Computed values

amorphous indium gallium oxide with an atomic In:Ga ratio of 1:5, Ga atom (bonded to 4 O; 3.43 Å from the defect) at interstitial H (charge +1; as a hydroxyl; nearest metals Ga at 2.3 Å, Ga at 2.6 Å, Ga at 2.8 Å, Ga at 2.8 Å and Ga at 2.8 Å)
functional: HSE06 on r2SCAN geometries
remark: such values missed their lab check; a learned potential made the glass
quadrupole coupling C_Q of ⁷¹Ga: 13.6 MHz